Compound; Symmetry; Method; Crystallographic density Dx [g/cm3]; Decomposition energy ΔEd (compound minus competing phases) [meV/atom]; Crystal binding energy relative to isolated atoms [eV/atom]; experimental value
GaS; #12; r2SCAN+rVV10; 3.73; 76; 3.75; GaS (hexagonal (lamellar), P63/mmc): density = 3.86 g/cm³